Computed values

* Pt [Fm-3m], Y on Pt's site: PBEsol (remark: this method missed its lab check) relaxation volume 7.0 Å³, slope of the formation energy with tensile biaxial strain in the (111) plane -99 meV/%, slope of the formation energy with tensile strain under uniaxial stress along [100] -22 meV/%
* wurtzite GaN [P63mc], interstitial N next to interstitial N, in its lowest form at each charge: HSE06 (remark: not checked against measurements) relaxation volume (charge +2, Fermi level at the valence band top) 21.0 Å³, relaxation volume (charge +2, Fermi level at the conduction band bottom) 33.2 Å³, slope of the formation energy with tensile biaxial strain in the (001) plane (charge +2, Fermi level at the valence band top) -623 meV/%, slope of the formation energy with tensile strain under uniaxial stress along [100] (charge +2, Fermi level at the valence band top, minimum over orientations) -278 meV/%, slope of the formation energy with tensile strain under uniaxial stress along [100] (charge +2, Fermi level at the valence band top, maximum over orientations) -79 meV/%